Computed values

Calculations on the (100) surface of SrPdAl3 in I4mm (6.5 Å film) with optB86b-vdW yield a calculated band gap of 0.0 eV.
Calculations on S substituting for P (site 3 of 4) in InAl6P4As3 in R3m (1 in 12) with hybrid DFT (HSE06) (remark: doubtful) yield a net spin moment of the cell of 0.500 μB and a largest spin moment on one atom of 0.016 μB.
Calculations on a manganese dopant on a platinum site (Mn(Pt)) in fct CoPt (dopant: Mn, 25%) with v2-sregTM yield a density of states within about 0.4 eV of the Fermi level of 0.818 states/eV per atom, a spin polarisation near the Fermi level of -51.35 %, a net spin moment of the cell of 12.53 μB and a largest spin moment on one atom of 3.619 μB.
With DFT-LDA, we obtain for the GaMgSc(110) surface in F-43m (9.0 Å thick) an electron affinity of 3.9 eV.
With WC, we obtain for a tungsten dopant on a vanadium site (W(V)) in a sheet of PtSe4V (1/6 substitution) (remark: doubtful) a work function of 4.8 eV.
Calculations on a neutral antimony antisite on the silicon site (Sb(Si)) in SbSi2Te3Y6 in P-1 (supercell size: 36 atoms, reference: pure elements) with DFT-LDA (remark: doubtful: it includes the strain energy of another functional's geometry) yield a defect formation energy of -1.1 eV.
With r2SCAN+D3(BJ), we obtain for Mo4ReS5Se5 in P1 a density of states within about 0.4 eV of the Fermi level of 0.436 states/eV per atom, a spin polarisation near the Fermi level of 7.91 % and a largest spin moment on one atom of 0.416 μB.
Calculations on Ta7In in Cmmm with DFT (PBEsol) yield a density of states within about 0.4 eV of the Fermi level of 0.827 states/eV per atom, a shear modulus (Hill average) of 70.64 GPa, a Young's modulus (Hill average) of 188.2 GPa and a Poisson's ratio (Hill average) of 0.332.
Calculations on the Cd3LiO4Rb(010) surface in Cm (3.7 Å thick) with DFT (PBEsol) yield a mean distance to the nearest neighbour of 2.051 Å, a distance between the film's outermost nuclei of 4.452 Å and a shortest distance between two atoms of 1.859 Å.
With HISS, we obtain for F8HfSn2 in C2/m a calculated band gap of 5.5 eV.
With DFT (PBEsol), we obtain for an aluminum dopant on a copper site (Al(Cu)) in CuF6Pb in P-1 (1/4 substitution) a net spin moment of the cell of 2.074 μB and a largest spin moment on one atom of 0.661 μB.
With HSE12s, we obtain for the BaBi3(311) surface in Pm-3m (4.6 Å thick) a density of states within about 0.2 eV of the Fermi level of 0.469 states/eV per atom.